Calculated properties

thermal ALD of Mo on Mo(110) from Mo((CH3)3CN)2Cl2, then AlH3(N(CH3)3), doses: 10 Pa for 2 s then 100 Pa for 10 s, with 5 s purges / a mean-field microkinetic model on rev-vdW-DF2 (worse than guessing on published processes) (remark: this model missed its lab check; the model has no sink for the precursor's carbon, so any that stays limits growth; no growth of Mo, with solid AlN favoured; that may be false, as this functional puts deposition too far uphill; the co-reactant alone keeps depositing its own metal; not yet steady) / net Mo growth per cycle at 100 °C 0.00 atoms/nm²